When a defect pair of a C atom occupying an Al lattice site and a Hf atom occupying an Al lattice site (CAl–HfAl) in corundum (Al2O3) (charge +1, spin 1/2, about C3 symmetry, nucleus: O with 1 C at 1.39 Å and 3 Al at 1.96 to 2.21 Å, 1.39 Å from the atom with the most spin, mean of 3 alike) is calculated with r2SCAN on HSE06 geometries (remark: this charge is never the stable one), the ¹⁷O nuclear quadrupole coupling e²Qq/h is -9.24 MHz and the Voronoi atomic spin population ρ is 0.061 electrons.

We ran LAK on r2SCAN geometries on an O atom (bonded to 1 In, 1 Ga and 2 Zn; 3.04 Å from the defect) at interstitial H (charge +1; as a hydroxyl; nearest metals Zn at 2.3 Å, Ga at 2.4 Å, Zn at 2.5 Å, Ga at 2.6 Å and Zn at 3.1 Å) in amorphous mixed oxide of indium, gallium and zinc in the atomic proportions 1:1:4 (remark: such values missed their lab check; a learned potential made the glass; includes a lasting rearrangement of the glass) and found that its ¹⁷O quadrupole coupling C_Q (eQV_zz/h) is 1.84 MHz.

When a surface W atom (bonded to 10 W, and to Co of the adsorbate; level with the adsorbate-free surface's top heavy atom; one of 3 alike) beside the adsorbed product of the step Co(C5H5)(CO)* → Co(C5H5)* + CO* (earlier: CoCp(CO)2 dissociates at its bond to CO) on pristine W(110) (coverage 0.88 × 10¹⁴ cm⁻²) is calculated with PBEsol ΔSCF on r2SCAN+rVV10 geometries (remark: its lab check passed, but had no case like this; the product may have lower forms), the BE(W 4f7/2) relative to the Fermi edge with single-line experimental calibration is 31.20 eV and the W 4f7/2 BE shift from the substrate signal is -0.19 eV.

We ran RPBE//rev-vdW-DF2 on the reaction 3 Al(C2H5)3(g) + Ni(CH2CHCH2)2(g) → NiAl(s) + 2 Al(CH2CHCH2)(C2H5)2(g) + 5 C2H4(g) + 5/2 H2(g) (remark: this method missed its lab check, putting depositions too far uphill) and found that its ΔE_elec of reaction is 2.11 eV, its Gibbs free energy of reaction at 200 °C and 1 bar partial pressure of each gas is -1.85 eV, its Gibbs free energy of reaction at 300 °C and 1 bar partial pressure of each gas is -2.55 eV and its Gibbs free energy of reaction at 400 °C and 1 bar partial pressure of each gas is -3.23 eV.

We ran r2SCAN+rVV10 on a single Pd adatom on Si(100)-(2×1), with one Cl on each dimer atom (remark: this method missed its lab check on barriers; the adatom is metastable, as it's lower once it enters or rearranges the surface; it may sink or react before it hops) and found that its minimum activation energy for surface diffusion by hopping is 0.142 eV and its hopping barrier in the direction with the second-lowest diffusion barrier is 0.803 eV.

When an O atom (bonded to 2 In and 2 Zn; 2.90 Å from the defect) at an O vacancy with one H 2.8 Å away (charge -1; as H on metal; the missing O was bonded to 3 In; the metals nearest to the vacant site are In at 1.4 Å, Zn at 2.0 Å, Zn at 2.4 Å, In at 2.5 Å and Zn at 3.2 Å) in amorphous indium-zinc oxide (2:1 In:Zn) is calculated with DFT-r2SCAN (remark: such values missed their lab check; a learned potential made the glass; the structure isn't a minimum in HSE06; it may ionize in a larger cell; metals trap two of the electrons, and in HSE06 such forms are almost never as stable as charge +1; the sign means little, as η is near 1), the ¹⁷O quadrupole coupling C_Q (eQV_zz/h) is 1.73 MHz and the asymmetry ηQ of the quadrupole coupling tensor is 0.94.

When F on O's site next to Y on Zr's site in monoclinic ZrO2 (P21/c) (charge -1, spin 1/2, on the O site with 3 Zr at a mean 2.09 Å, about C1 symmetry, nucleus: Zr with 7 O at 2.05 to 2.30 Å, 3.31 Å from the atom with the most spin) is calculated with r2SCAN on HSE06 geometries (remark: not checked against measurements), the CQ(⁹¹Zr) is -21.4 MHz.

When perovskite SrTiO3:In,Nb (1 In_Ti + 1 Nb_Ti per 8 f.u.) (lowest-energy configuration found, zero stress, space group P1, pseudocubic axes with a ≤ b ≤ c) is calculated with DFT (LDA) (remark: not checked against measurements; omits the quantum motion that keeps real SrTiO3 non-polar; includes local shifts around the defects), the mean polar off-centring of titanium along the a axis is 0.075 Å, the avg. Ti polar shift ∥ b is 0.015 Å and the site-averaged Ti polar displacement δc is 0.010 Å.

When MoO2Cl2/Ge(111):Cl, with each top-layer Ge bonded to a single Cl (intact molecule, surface coverage 0.80 nm^-2) is calculated with HSE06-D3//r2SCAN+rVV10 (remark: not checked against measurements), the ΔE_ads (negative means binding) is -0.40 eV.

We ran RPBE//rev-vdW-DF2 on H2 adsorbed on Al-terminated Al3Ta(110) precovered with 10.0 C per nm² (1.4 nm² cell) (remark: the same calculation in rev-vdW-DF2 missed its lab check on clean surfaces; the surface itself rearranges; the layer rearranges into a lower form than its reference; may include a further rebuilding of the surface) and found that its binding energy to the surface (negative if bound) is 0.01 eV and its change in adsorption energy relative to the clean surface (positive = weaker binding) is 0.00 eV.

We ran BEEF-vdW on rev-vdW-DF2 geometries on an ordered monolayer of the alkyne C14H26 (R-C≡CH → RCC* + ½ H2, R = dodecyl) on pristine Rh(111) (remark: this kind of calculation missed its lab check) and found that its most stable coverage by energy per molecule (among 4.02, 4.6 and 5.36) is 5.36 molecules/nm².

We ran DD-PBE0 on HSE06 geometries on a defect pair of a S atom occupying an O lattice site and a Zr atom occupying a Hf lattice site (SO–ZrHf) in monoclinic HfO2 (P2_1/c, no. 14) (charge +1, spin 1/2, on the O site with 3 Hf at a mean 2.08 Å, about C1 symmetry, nucleus: Hf with 6 O at 2.05 to 2.25 Å and 1 S at 2.43 Å, 2.43 Å from the atom with the most spin) (remark: this charge is never the stable one; the isotropic part lacks core polarization) and found that its ¹⁷⁷Hf isotropic hyperfine parameter a_iso is 8.71 MHz and its ¹⁷⁷Hf dipolar HFC A_dip (A∥ = A_iso + 2A_dip) is 3.16 MHz.

We ran r2SCAN with HSE06 band edges on Ba on Hf's site in HfZrO4 (Cmmm) (remark: the carriers may be the host's own; a charge may not be stable; the host's gap may be too narrow; the carriers probably lie mostly on the host's atoms) and found that its (2+/+) defect level above the top of the valence band is 0.36 eV and its (2+/+) defect level below the bottom of the conduction band is 4.94 eV.

When diffusion of the pair of substitutional Mo and a vacancy on Ti sites along the (131) twin boundary in C54 TiSi2 (with a the shortest axis and c the longest) is calculated with DFT-r2SCAN (remark: not checked against measurements), the E_segr vs the same defect in bulk TiSi2 (<0 = bound) is -1.11 eV.

We ran harmonic transition-state theory on RPBE//rev-vdW-DF2 on the reaction Ti(CH3)2(Cp)* → Ti(CH3)2* + (Cp)* on Si/Ti-terminated Ti5Si3(0001) (remark: the program warned about an electronic state; the saddle has no imaginary mode on a rigid slab; the barrier may be far too high, as the path may not begin at the reactant's lowest pose; an earlier saddle may be higher) and found that its log10 k_fwd (s⁻¹) at 200 °C is 5.4, its log10 k_fwd (s⁻¹) at 300 °C is 6.7, its log10 k_fwd (s⁻¹) at 400 °C is 7.7 and its log10 kb (s⁻¹ per site, unit coverages) at 300 °C is 5.0.

We ran LAK on r2SCAN geometries on a hydroxyl's O at interstitial H (charge +1) in low-density a-InGaZnO4 model with ρ = 5.53 g·cm⁻³ (remark: such values missed their lab check; a learned potential made the glass; some sites aren't minima in HSE06; some sites include a lasting rearrangement of the glass) and found that its mean absolute nuclear quadrupole coupling constant C_Q of oxygen-17 across 37 sites is 6.15 MHz, its min abs(C_Q) of ¹⁷O over 37 sites is 3.49 MHz, its ¹⁷O NMR quadrupolar coupling magnitude abs(C_Q), highest of 37 sites is 7.70 MHz, its ¹⁷O NQCC (C_Q) magnitude scatter (1σ, N = 37 sites) is 0.91 MHz, its average magnitude of C_Q = e²qQ/h for ¹⁷O over the 7 sites with a bonding environment of 1 Ga and 2 Zn is 6.28 MHz and its magnitude of the ¹⁷O quadrupole coupling constant C_Q (e²qQ/h), mean of 6 sites bonded to 2 In is 6.49 MHz.

When the reaction Sn-O-H* + Zr(NMe2)4 → Sn-O-Zr(NMe2)3* + HNMe2 (next cycle's ligand exchange; following O-H* + SnCl4 → O-SnCl3* + HCl and then O-SnCl3* + H2O → O-SnCl2(OH)* + HCl and then O-SnCl2(OH)* + H2O → O-SnCl(OH)2* + HCl and then O-SnCl(OH)2* + H2O → O-Sn(OH)3* + HCl; the grafted Sn is bonded to one O and one OH of the surface) on α-cristobalite SiO2(101) slab with 4.9 single Si–OH groups per square nanometer of surface (1.63 nm² surface cell) is calculated with HSE06-D3(BJ)//r2SCAN+rVV10 (remark: not checked against measurements; the starting surface has a lower form), the E_ads before reaction (negative = bound) is -2.46 eV, the overall reaction energy ΔE (isolated reactants → isolated products) is -1.99 eV, the reaction energy from isolated reactants to adsorbed products (before desorption) is -3.16 eV and the ΔE for desorption of the volatile product is 1.17 eV.

When an O atom (bonded to 4 In; 3.74 Å from the defect) at interstitial H (charge +1; as a hydroxyl; nearest metals Ga at 2.4 Å, Ga at 2.4 Å, Ga at 2.4 Å, In at 2.8 Å and In at 2.9 Å) in amorphous indium-gallium oxide (2:1 In:Ga) is calculated with DFT-r2SCAN (remark: not checked against measurements; a learned potential made the glass; without the cell's charged background, about 0.2 eV higher per unit of positive charge; with the core hole its sign may differ), the O 1s binding energy shift in the initial-state approximation, relative to the O mean in the pristine film is 0.24 eV and the initial-state O 1s core-level shift (CLS) from the same atom's binding energy in the pristine structure is 0.16 eV.

When the reaction Ir(hfac)(CO)2* → Ir(CO)2* + hfac* on Ir(211) precovered with 7.7 CO per nm² (1.82 nm² cell, hfac: hexafluoroacetylacetonate) is calculated with harmonic transition-state theory on optB88-vdW//rev-vdW-DF2 (remark: the same calculation in rev-vdW-DF2 missed its lab check on clean surfaces' barriers; it may split as it lands; only an estimate, as no saddle converged; may be too fast, as any rise to the separated fragments isn't counted), the log10 k_fwd (s⁻¹) at 200 °C is 9.0, the log10 k_fwd (s⁻¹) at 300 °C is 9.8 and the log10 k_fwd (s⁻¹) at 400 °C is 10.4.

We ran r2SCAN+rVV10 on a single Sb adatom at a B step (with a triangular microfacet) of Ru(0001) (remark: this method missed its lab check on barriers; the program warned about an electronic state; the slab's magnetism may be an artefact) and found that its diffusion barrier for hopping along the lower step edge is 0.513 eV, its energy barrier for an adatom at the upper step edge to descend by exchange with a step-edge atom is 0.835 eV and its step-edge (Ehrlich–Schwoebel) barrier for interlayer exchange, descent saddle minus terrace saddle is 0.684 eV.

We ran ωB97X-D3(BJ) on the gas-phase ligand exchange SiBr(CH3)3 + Al(CH3)3 → Si(CH3)4 + Al(CH3)2Br and found that its molar activation entropy from infinitely separated reactants along the singlet reaction path at 1 bar and 298 K is -187.9 J/(mol K) and its ΔZPE‡ (singlet, relative to separated reactants) is 9.3 kJ/mol.

When Be hopping between interstitial positions in C2SiTi3 (P6_3/mmc, no. 194) is calculated with DFT-r2SCAN (remark: not checked against measurements), the barrier to migration parallel to the (001) plane is 0.86 eV, the upper limit on the migration energy for diffusion in all three dimensions is 4.76 eV and the formation energy of the highest transition state for Be migration, referenced to bulk Be is 1.22 eV.

When a C atom (bonded to 2 H and 2 C) of gaseous cyclopentadiene (CpH) (isolated molecule) is calculated with CCSD(T) with a fixed core hole on r2SCAN+rVV10 geometries, the EB(C 1s) − EB(C 1s of C bonded to 4 H in gas-phase CH4) is 0.05 eV.

When a Zn atom (bonded to 4 O; 2.47 Å from the defect) at an O vacancy with one H 2.5 Å away (charge -1; as H on metal; the missing O was bonded to 1 Ga and 3 Zn; the metals nearest to the vacant site are Ga at 1.6 Å, Zn at 1.6 Å, Zn at 1.7 Å, Zn at 2.5 Å and Ga at 3.2 Å) in amorphous gallium-zinc oxide (1:5 Ga:Zn) is calculated with LAK on r2SCAN geometries (remark: such values missed their lab check; a learned potential made the glass; metals trap two of the electrons, and in HSE06 such forms are almost never as stable as charge +1), the ⁶⁷Zn NQCC (C_Q) is 33.5 MHz.